GGA-PBEsol gives the (100) facet of rutile tungsten dioxide (5.0 Å thin film) an E_vac − E_F of 6.27 eV. When WO2 (P21/c) is measured, the work function is 4.95 eV.
DFT-LDA predicts that a neutral Ti vacancy in a sheet of Zr2TiSe6 (36-atom cell) has an E_vac − E_F of 6.29 eV.
rev-vdW-DF2 predicts that a (001)-oriented film of GeO₂ (germanium dioxide) (thickness ≈ 9 Å, Se substituted for the outermost O) has an E_vac − E_F of 5.16 eV.
r²SCAN predicts that the (101̄0) facet of rhombohedral InCd₃ [R3̄m] (5.8 Å thin film) has an E_vac − E_F of 4.01 eV.
RPBE+D3 predicts that the (111) facet of Cu3Au-type Au₃Li (6.9 Å thin film) has an E_vac − E_F of 4.18 eV.
GGA-PBEsol gives the (101̄0) facet of hexagonal Ti₂Zr [P6/mmm] (4.0 Å thin film) an E_vac − E_F of 3.64 eV.
GGA-PBE gives the (112̄0) facet of trigonal TaTiHfN₃ [P3m1] (6.1 Å thin film) an E_vac − E_F of 2.93 eV.
DFT-LDA predicts that the (112̄0) facet of rhombohedral AgBiS₂ (silver bismuth sulfide) [R3̄m] (6.1 Å thin film) has an E_vac − E_F of 4.74 eV.
GGA-PBEsol gives the (0001) facet of hexagonal TlMo₃Te₃ [P6₃/m] (11.4 Å thin film) an E_vac − E_F of 4.58 eV.
DFT-LDA gives the (101̄0) facet of hexagonal Al₅Mo [P6₃22] (12.7 Å thin film) an E_vac − E_F of 4.25 eV.
GGA-PBE gives the (100) surface of IrNiGe2 [Pmn21] (7.3 Å film) an E_vac − E_F of 4.65 eV.
GGA-PBE predicts that the (100) facet of monoclinic WTaGe₂Si₂ [C2/m] (12.3 Å thin film) has an E_vac − E_F of 4.24 eV.